Crystal; Theory; Remark; Work of separation per unit area [J/m²]
PtS(101) [P4_2/mmc] covered by Bi2Ir2O7(100) [Fd-3m]; r2SCAN+rVV10; this method failed a lab check: work of separation; 1.19